Formula; Space group; System; Theory; Remark; Result
SiH2F2* dissociation to SiH2F* + F* on Si-terminated PtSi(011) (cell axes ordered b < a < c); -; -; harmonic transition-state theory on optB88-vdW//rev-vdW-DF2; the same calculation in rev-vdW-DF2 missed its lab check on barriers; "log10 of the forward rate constant in s⁻¹ (200 °C) 3.9; log10 of the forward rate constant in s⁻¹ (300 °C) 5.2; log10 of the forward rate constant in s⁻¹ (400 °C) 6.1; log10 of the backward rate constant in s⁻¹ (300 °C, per site at unit coverages) -3.0; log10 of the reaction probability per collision from the gas (300 °C) -7.4"
gallium nitride (GaN); P63mc; I_2 stacking fault on (0001), ε_zz = +3% (z ∥ plane normal), enthalpy at the corresponding fixed σ_zz; PBEsol on r2SCAN geometries; -; step in an electron's potential energy across the fault (going towards the cation face) -0.122 eV
NH3(ads) → NH2(ads) + H(ads) on Rh(111) at a NH precoverage of 7.9 nm⁻²; -; cell cross-section 1.01 nm^2; harmonic transition-state theory on rev-vdW-DF2; "this method missed its lab check on clean surfaces' barriers; the layer rearranges into a higher form than its reference, and a lower one may exist"; "log10 of the forward rate constant in s⁻¹ (200 °C) 0.0; log10 of the forward rate constant in s⁻¹ (300 °C) 1.9; log10 of the forward rate constant in s⁻¹ (400 °C) 3.3; log10 of the backward rate constant in s⁻¹ (300 °C, per site at unit coverages) 10.5; log10 of the reaction probability per collision from the gas (300 °C, if the layer doesn't block it) -9.7"
NH2NH(ads) → NHNH(ads) + H(ads) on the Ir(111) surface; -; -; rev-vdW-DF2; -; "N-H distance in the transition state (breaking bond) 1.48 Å; magnitude of the transition state's imaginary frequency (rigid slab) 1281 cm-1; net Bader charge on the adsorbate in the transition state -0.26 e; zero-point correction to the forward barrier -0.24 eV"
dissociation of adsorbed CpH into adsorbed Cp and H on the Si-terminated NiSi2(111) surface; -; -; RPBE//rev-vdW-DF2; not checked against measurements; reaction energy (each species adsorbed separately) 0.25 eV
a-Si3N4 slab terminated by NH2 (4.3 nm⁻²) and NH (4.3 nm⁻²); -; "reaction N-[C4H8O]* + RuCp2 → N-Ru(C5H5)* + [C4H8O]C5H5* (RuCp2 = bis(cyclopentadienyl)ruthenium) at a full inhibitor layer of butanal (bound by butanal → C4H8O*; 0.9 per nm²), simulation cell cross-section 1.16 nm²"; rev-vdW-DF2//r2SCAN+rVV10; "not checked against measurements; its edge-sharing tetrahedra may be unusually reactive; one patch of a glass that a learned potential made; the slab has a lower form"; reaction energy (from the separated reactants to the adsorbed products) 1.72 eV
amorphous In-Ga-Zn oxide (In:Ga:Zn = 5:1:6); -; "Zn atom (bonded to 4 O; 3.68 Å from the defect) at an O vacancy holding one H (charge +1; as H on metal; the missing O was bonded to 2 In and 2 Zn; nearest metals Zn at 2.0 Å, In at 2.2 Å, Zn at 2.2 Å, In at 2.3 Å and Ga at 3.7 Å)"; r2SCAN; "not checked against measurements; a learned potential made the glass; without the cell's charged background, about 0.2 eV higher per unit of positive charge; with the core hole its sign may differ"; "initial-state Zn 1s binding-energy shift (relative to its element's mean in the defect-free film) 0.23 eV; initial-state Zn 1s binding-energy shift (relative to the same atom without the defect) 0.05 eV"
amorphous In-Ga oxide (In:Ga = 3:1); -; "O atom (bonded to 3 In; 2.33 Å from the defect) at interstitial H (charge +1; as a hydroxyl; nearest metals In at 2.4 Å, Ga at 2.7 Å, In at 2.7 Å, In at 2.8 Å and In at 2.9 Å)"; r2SCAN; "not checked against measurements; a learned potential made the glass; without the cell's charged background, about 0.2 eV higher per unit of positive charge; with the core hole its sign may differ"; "initial-state O 1s binding-energy shift (relative to its element's mean in the defect-free film) -0.24 eV; initial-state O 1s binding-energy shift (relative to the same atom without the defect) 0.24 eV"
gaseous GeH2(OMe2)⁻; -; doublet, in loosely held pieces, anion of: (dimethyl ether)dihydridogermanium; ωB97X-D3(BJ); -; "Hirshfeld charge on the Ge atom -0.56 e; Hirshfeld spin population on the Ge atom 0.90"
ruthenium (Ru); P63/mmc; substitutional Cl; PBEsol + defect scattering theory; -; residual resistivity in the dilute limit (averaged over directions) 9.46 μΩ cm per at.%
isolated neutral V–Cr diatomic system; -; most stable electronic state found, E = 0 for the dissociated atoms; scalar-relativistic PBE0; not checked against measurements; interaction energy (1.8 Å apart) -0.266 eV
alpha-Ga2O3; R-3c; Mn on Ga's site, with the pure elements as reservoirs; HSE06; "not converged with the cell's size; a hybrid suits this metal reservoir poorly; not checked against measurements"; formation energy with Fermi level at valence band top (charge +2) -2.56 eV